Computed values

[GFN1-xTB (tight binding)] AlB5N6 (#156), (10-10)-plane biaxial strain: -3.6%: energy relative to the unstrained structure = 45.30 meV/atom, mean in-plane stress (negative in compression) = -31.88 GPa
[SevenNet-l3i5 (machine-learned potential)] ordered K0.25Li0.75TaO3 (#204): VRH shear modulus G = 98.60 GPa, modulus of elasticity (Hill average) = 233.6 GPa, elastic stiffness constant C11 = 313.8 GPa, elastic stiffness constant C12 = 28.17 GPa, elastic stiffness constant C44 = 76.66 GPa, Poisson's ratio (Hill) = 0.184